amorphous SiO2 with 1.4 free OH per nm², etch step (*O)3SiF + H2O(g) → (*O)2SiF(OH) + *OH (H2O breaking the Si-O back bond), at the Si that starts bonded to F at 1.58, O at 1.63, O at 1.63 and O at 1.65 Å, whose 1.65 Å bond breaks, 1.45 nm² cell by RPBE//r2SCAN+rVV10 (remark: r2SCAN+rVV10 missed its lab check on barriers; a higher saddle may lie on the way; one patch of a glass that a learned potential made; one site of one small amorphous model; the barrier may be largely the molecule's release from another site; the surface is metastable, as it has a lower form) → E(TS) − E(adsorbed reactants) 1.57 eV, transition-state energy minus the sum of the isolated reactant energies 1.28 eV, activation energy of the reverse reaction 2.48 eV
Ta in Im-3m, Ar at a vacancy trap site, Ar adjacent to 9 Ta, incl. vacancy formation, μ_Ar from Ar(g) by PBEsol on rescaled r2SCAN geometries (remark: not checked against measurements) → heat of solution without zero-point correction 7.08 eV, solution energy with zero-point vibrational energy (ZPVE) evaluated at the r2SCAN level 7.11 eV
a Ge vacancy near the interface of SiO2 on Si0.5Ge0.5(001) strained to Si, 6.2 Å into the Si0.5Ge0.5 from interface 2, at a site bonded to 2 Ge + 2 Si by HSE06 hybrid DFT (remark: one site in one model; not converged with the cell's size; this method missed its lab check) → (0/-1) charge transition level above the VBM of Si<sub>0.5</sub>Ge<sub>0.5</sub> 0.19 eV, CTL (0/-1) depth below the Si<sub>0.5</sub>Ge<sub>0.5</sub> CBM 0.55 eV, (0/-1) charge transition level above the a-SiO<sub>2</sub> VBM 4.88 eV, (0/-1) charge transition level below the CBM of amorphous SiO<sub>2</sub> 2.59 eV, (-1/-2) charge transition level above the VBM of Si<sub>0.5</sub>Ge<sub>0.5</sub> 0.43 eV, CTL (-1/-2) depth below the Si<sub>0.5</sub>Ge<sub>0.5</sub> CBM 0.30 eV
isolated W adatom at the B-type step (triangular microfacet) on Ru(0001) by transition-state theory on PBEsol (remark: the same calculation in r2SCAN+rVV10 missed its lab check on barriers; the adatom is metastable, as it's lower once it enters or rearranges the surface; the prefactor is assumed, and may be tenfold off) → single-path rate of adatom descent at the step via atomic exchange at 25 °C 3600 s⁻¹, single-path rate of adatom descent at the step via atomic exchange at 100 °C 210000 s⁻¹, single-path rate of adatom descent at the step via atomic exchange at 250 °C 2.2e+07 s⁻¹, single-path rate of adatom descent at the step via atomic exchange at 400 °C 3e+08 s⁻¹
HfZrO<sub>4</sub> in P2<sub>1</sub>, interstitial Au, ordered alloy, at the chemical-potential limit that minimizes the defect formation energy, μ_Au = 0 eV referenced to the element by r2SCAN with HSE06 band edges (remark: a lower state may be missing; not checked against measurements) → formation energy at the VBM for charge state +3 0.77 eV, formation energy at the VBM for charge state +2 2.50 eV, formation energy at the VBM for charge state +1 4.10 eV, formation energy at the VBM for charge state 0 7.67 eV, formation energy at the VBM for charge state -1 10.64 eV, defect formation energy at mid-gap 6.95 eV
amorphous indium zinc oxide with an atomic In:Zn ratio of 1:5, Zn atom (bonded to 5 O at 2.02 to 2.29 Å), defect-free, melt-quenched sample 3 by r2SCAN meta-GGA (remark: such values missed their lab check; a learned potential made the glass) → ⁶⁷Zn C_Q 9.7 MHz, asymmetry parameter η of the electric field gradient tensor 0.34
amorphous indium zinc oxide with an atomic In:Zn ratio of 2:1, O atom (bonded to 2 In and 2 Zn at 2.06 to 2.16 Å), defect-free, melt-quenched sample 5 by r2SCAN meta-GGA (remark: such values missed their lab check; a learned potential made the glass) → electric quadrupole coupling constant C_Q of the O-17 nucleus -1.79 MHz, asymmetry parameter η of the electric field gradient tensor 0.57
HfO<sub>2</sub>:La (Pca2₁, La on 12.5% of cation sites, 3.12% of O sites vacant for charge balance), dopants filling adjacent (010) cation planes in turn, fully relaxed Hf<sub>28</sub>La<sub>4</sub>O<sub>62</sub> supercell by DFT (PBEsol) (remark: not checked against measurements) → VRH bulk modulus 193 GPa, shear modulus (Voigt–Reuss–Hill average) 90 GPa
amorphous In-Ga-Zn oxide (In:Ga:Zn = 3:1:2), O atom (neighbours Zn at 1.99 Å (which has 4 O), In at 2.14 Å (6 O), In at 2.23 Å (6 O), In at 2.25 Å (5 O)), defect-free, quenched sample 5, 1 eV broadening, energy scale calibrated to ZnO's measured peak by r2SCAN with half a core hole (remark: not checked against measurements; a learned potential made the glass) → O K-edge absorption intensity at the top of peak 1 of 3 (as a cross section) 1.24 Mb, O K-edge XAS peak cross-section (peak 2 of 3) 1.12 Mb, O K-edge XANES intensity at the top of peak 3 of 3 (as a cross section) 0.47 Mb
Ti<sub>5</sub>Si<sub>3</sub> in P6<sub>3</sub>/mcm, La-for-Ti substitution, most favorable crystallographically distinct site by PBEsol on r2SCAN geometries (remark: not checked against measurements) → heat of solution of lanthanum (references: bulk La and bulk Ti) 2.30 eV
reaction CoH(tmeda)Cl* → Co(tmeda)Cl* + H* on Co(0001), tmeda: tetramethylethylenediamine by RPBE//rev-vdW-DF2 (remark: this method puts whole depositions too far uphill; a pose with a barely broken bond is lower) → reaction energy for separately adsorbed reactants and products 0.18 eV
interstitial O near the interface of amorphous SiO2 on amorphous InGaZnO4, 1.2 Å into the amorphous InGaZnO4 from interface 1, bonded to 1 In + 1 O at charge +2, bonded to 2 Ga + 1 In at charge -2, Fermi level at the VBM of amorphous InGaZnO4, against O2 molecules by HISS (remark: one site in one model; not checked against measurements) → defect formation energy in charge state +1 -0.39 eV, defect formation energy in charge state -1 4.09 eV
a-In–Ga–Zn–O with cation ratio In:Ga:Zn = 1:4:1, In atom (bonded to 5 O; to 6 O without the defect; 3.15 Å from the defect) at interstitial H (charge +1; as a hydroxyl; nearest metals Ga at 2.4 Å, Ga at 2.4 Å, Zn at 2.4 Å, Ga at 2.8 Å and Zn at 3.1 Å) by HSE06 on r2SCAN geometries (remark: such values missed their lab check, which had only other elements; a learned potential made the glass) → ¹¹⁵In quadrupolar coupling constant C_Q 217 MHz
amorphous In-Zn oxide (In:Zn = 1:3), O atom (bonded to 1 In and 3 Zn at 1.95 to 2.28 Å) (the higher in coupling of 2 such), defect-free, quenched sample 5 by r2SCAN meta-GGA (remark: such values missed their lab check; a learned potential made the glass) → electric quadrupole coupling constant C_Q of the O-17 nucleus 3.04 MHz, asymmetry parameter η of the electric field gradient tensor 0.53
the gas-phase abstraction Rh(cod)Cp + F → Rh(cyclo[CH2CH2CHCHCH2CHCHCH])Cp + HF, cod: 1,5-cyclooctadiene by PBE0-D3(BJ)//ωB97X-D3(BJ) (remark: the same calculation in ωB97M-V missed its lab check on transition metals' reaction enthalpies) → reaction enthalpy ΔH<sub>r</sub> (298 K) -191.2 kJ/mol
Ti on In's site near the interface of amorphous HfO2 on amorphous In3GaZn2O8, 0.9 Å into the amorphous In3GaZn2O8 from interface 2, at a site bonded to 6 O by HISS (remark: one site in one model; one charge is only metastable; the glass itself may hold the carrier) → (+1/0) charge transition level above the a-In<sub>3</sub>GaZn<sub>2</sub>O<sub>8</sub> VBM 3.31 eV
vitreous Al<sub>2</sub>SiO<sub>5</sub>, reaction Al-O + NH3 → Al-NH2 + H-O of one molecule with one Al-O bond, breaking one 1.72 Å bond picked so that both TS and product lie low in energy, where the target Al has 4 bonds to O and the outgoing O has 2 to Al meeting at 169° by r2SCAN+rVV10 (remark: a learned potential made the glass; other bonds change too; the attacked bond doesn't fully break) → ΔE<sub>ZPE</sub> at the TS (vs. free gas + empty glass) 0.07 eV, ZPE correction to the reaction energy (from the gas-phase molecule and pristine glass) 0.13 eV
CoCl<sub>2</sub> + Si<sub>2</sub>H<sub>6</sub> → Co(SiH<sub>3</sub>)<sub>2</sub>Cl<sub>2</sub> (gas phase, oxidative addition) by PW6B95-D3(BJ)//ωB97X-D3(BJ) (remark: the same calculation in ωB97M-V missed its lab check on transition metals' reaction enthalpies; a species has a lower, rearranged form; the bond is only partly broken in the product; a species is a high-lying doublet, not what would really form) → reaction enthalpy ΔH<sub>r</sub> (298 K) 46.7 kJ/mol
rearranged bare β-Si<sub>3</sub>N<sub>4</sub>(0001) after chlorine adsorption to a coverage of 12.0 nm⁻², periodic surface cell, 1.50 nm² in area by r2SCAN+rVV10 (remark: a rebuilt layer, which a real surface needn't reach; from a provisional projection) → mean ICOHP of the intact Si–N back bonds before modification, for surface Si bonded to 1 Cl of the added atoms -7.75 eV, ICOHP_avg,after of retained Si–N back bonds for surface Si coordinated by 1 added Cl -8.14 eV
MFM capacitor at 0 V (ferroelectric: Pca21 Hf<sub>0.5</sub>Zr<sub>0.5</sub>O<sub>2</sub> (111), both electrodes: Ir (111)), 6 cation planes thick, ordered alloy, fcc Ir strained to fit the film, abrupt single-domain model, polarization counted from cubic fluorite, with 1/2 F added for each outermost cation at its top interface, at the top electrode by RPBE on r2SCAN+rVV10 geometries (remark: the same calculation in r2SCAN+rVV10 missed its lab check; includes any change in the interface's bonding) → change in electron Schottky barrier height on polarization reversal (P away from minus toward the electrode) -0.12 eV
Zn<sub>2</sub>SnO<sub>4</sub> in P4<sub>1</sub>22, Pd-for-Zn substitution, substitutional site 4a, coordination number 6 with O ligands, mean bond length at the site 2.13 Å by r2SCAN with HSE06 band edges → zero-phonon line energy E<sub>ZPL</sub> for capture of a hole by the defect with charge +1 1.82 eV, Franck–Condon shift for hole capture at charge +1 1.00 eV, mean phonon energy ħω for hole capture at q = +1 47 meV, lower bound on the Huang–Rhys factor S for hole capture in charge state +1 21.4, classical nonradiative hole-trapping barrier (defect charge +1 before capture) 0.16 eV, full width at half maximum of the emission band at 300 K for hole capture at charge +1 0.60 eV
surface step BH<sub>3</sub>* + Cl* → BH<sub>2</sub>* + HCl* on an Ir(111) slab carrying 7.8 preadsorbed Cl atoms per nm², slab area 1.03 × 10⁻¹⁴ cm² per cell by harmonic transition-state theory on r2SCAN+rVV10//rev-vdW-DF2 (remark: the same calculation in rev-vdW-DF2 missed its lab check on clean surfaces' barriers; the layer rearranges into a higher form than its reference, and a lower one may exist; the search may have missed a lower arrangement of the layer; further bonds break past the saddle) → base-10 logarithm of the per-site forward rate constant in s⁻¹ at 200 °C and unit coverages 2.8, base-10 logarithm of the per-site forward rate constant in s⁻¹ at 300 °C and unit coverages 4.6, base-10 logarithm of the per-site forward rate constant in s⁻¹ at 400 °C and unit coverages 5.8
Nb(110) + 9.8 F/nm² (adsorbed on the bare surface), periodic surface cell, 0.92 nm² in area by r2SCAN+rVV10 (remark: from a provisional projection) → average F–Nb ICOHP of added F bonded to 3 Nb -2.11 eV, mean F-Nb bond order (ICOBI) for added F bonded to 3 Nb 0.22
monoclinic ZrO2 in P21/c, C on O's site next to Ga on Zr's site, charge +3, on the O site with 3 Zr at 2.05 to 2.16 Å by r2SCAN meta-GGA (remark: such values missed their lab check, which had only other elements) → initial-state Zr 3d core-level binding energy shift relative to the pristine crystal for an atom 3.0 Å from the defect center 0.85 eV, initial-state Zr 3d core-level binding energy shift relative to the pristine crystal for an atom 3.2 Å from the defect center 0.68 eV, initial-state Zr 3d core-level binding energy shift relative to the pristine crystal for an atom 4.0 Å from the defect center 0.80 eV, initial-state Zr 3d core-level binding energy shift relative to the pristine crystal for an atom 4.1 Å from the defect center 0.37 eV
Cu_1 on monolayer WS<sub>2</sub> by r2SCAN+rVV10 in VASP (remark: this method missed its lab check on barriers) → lowest hopping diffusion barrier 0.248 eV
hydroxylated wz-ZnO(0001) (5.6 μ-OH nm⁻²), surface O atom (bonded to H and Zn, and to Zn of the adsorbate; donating an H bond to O; 0.7 Å above the adsorbate-free surface's top heavy atom) beside the adsorbed product of the step O-ZnMe* + H2O → O-Zn(OH)* + CH4 (earlier: ZnMe2 binds at O-H and loses Me as CH4), surface concentration Γ = 0.92 nm⁻² by r2SCAN+rVV10 (remark: the slab has an unscreened polarization field; the product may have lower forms) → internuclear distance of the oxygen-hydrogen bond 0.97 Å, internuclear distance of the oxygen-zinc bond 2.02 Å, oxygen–zinc bond distance to the adsorbate 1.92 Å, r(H···O) as hydrogen-bond donor 2.13 Å
monoclinic HfO2 in P21/c, C on O's site next to Y on Hf's site, charge 0, spin 1/2, on the O site with 3 Hf at a mean 2.08 Å, about C1 symmetry, nucleus: C with 1 O at 1.47 Å, 2 Hf at 2.14 to 2.23 Å and 1 Y at 2.83 Å, part of the defect and with the most spin by DD-PBE0 on HSE06 geometries → isotropic HFCC for ¹³C 76.9 MHz, dipolar part of the ¹³C hyperfine interaction, (A∥ − A<sub>iso</sub>)/2 64.4 MHz, integrated spin magnetization in the atom's Voronoi volume 0.718 electrons
α-Al<sub>2</sub>O<sub>3</sub>, Zr-for-Al substitution next to a Ge-for-Al substitution, charge -2, atom: Ge with 3 O at 2.03 to 2.04 Å and 1 Al at 2.48 Å, part of the defect by HSE06 ΔSCF on r2SCAN geometries (remark: such values missed their lab check) → Ge 2p binding energy minus that of germanium substituting for aluminum in charge state +1 -5.06 eV
cubic Sc2O3 in Ia-3, N on O's site next to N on O's site, charge +3, C1 symmetry, local vibrational mode: the only one, mainly a stretch of N-N by r2SCAN meta-GGA (remark: its lab check passed, but had no case like this) → change in harmonic vibrational wavenumber upon ¹⁵N labeling of both ¹⁴N atoms in the defect -64.2 cm^-1
single Cs atom on freestanding 1T-HfSe<sub>2</sub> monolayer with two Se vacancies at nearest sites on opposite faces, adsorption site, 46-atom periodic sheet by HSE06+rVV10 on r2SCAN+rVV10 geometries (remark: the spin state depends on the k-mesh) → highest occupied level relative to vacuum on the atom side -3.99 eV, LUMO energy relative to the vacuum level on the atom's side -3.70 eV
the aqueous oxidation of the Ge-Si bond of GeH2-Si on an edge of a ten-atom cage cut from silicon and capped with H, as on a (100) face, with Si elsewhere (a cluster model of SiGe) by H2O2, 3 further explicit waters, etchant at 1 mol/L, multistep oxidation by PBE0-D3(BJ)/SMD//B3LYP-D4 (remark: this method missed its lab check; the change with temperature is unreliable; ωB97M-V's barriers for Ge and SiGe are far above those from measured etch rates) → per-bond log10 TST rate (rate in s⁻¹) for 1 M etchant at T = 80 °C -6.4
the aqueous cleavage of the Si-N bond of Si(OH)2F-NHSiH3 (a cluster model of silicon nitride) by HF with HCl, 3 further explicit waters, etchant at 1 mol/L, its parts already together, associative path by DLPNO-CCSD(T)/CBS//B3LYP-D4 plus ωB97M-V/SMD solvation (remark: this method missed its lab check) → relative Gibbs energy of the pre-reactive complex (25 °C, separated reactants as zero) 19.4 kJ/mol, Gibbs free energy of the first transition state (Si-F bond formation) relative to the separated reactants at 25 °C 32.2 kJ/mol, Gibbs free energy of the intermediate (adduct) relative to the separated reactants at 25 °C -27.3 kJ/mol, free energy of the second transition state (Si–N bond breaking) relative to the isolated reactants at 25 °C -18.1 kJ/mol, free energy of the product complex with respect to the isolated reactants at 25 °C -74.9 kJ/mol